Within r²SCAN+rVV10, a slab model of the monoclinic Hf0.5Zr0.5O2 (001) surface (P21/c, free-standing, 6 cation layers) (alternate-plane Hf/Zr ordering, 1 O_ads (peroxo) per 27 Å² on each side) (remark: not checked against measurements) is found to have a mean bond length of peroxide O bound to 2 cations (at the face with the lower vacuum level) of 2.21 Å and a mean Bader charge of peroxide O bound to 2 cations (at the face with the lower vacuum level) of -0.68 e.

Within r²SCAN+rVV10, a Pca2_1 HfO2 (100) slab in vacuum (6 cation layers) (peroxide-type oxygen adsorption on both sides, 1 O per side per 25 Å² cell, polar c-axis) (remark: not checked against measurements) is found to have a mean bond length of peroxide O bound to 2 cations (at the surface) of 2.19 Å and a mean Bader charge of peroxide O bound to 2 cations (at the surface) of -0.69 e.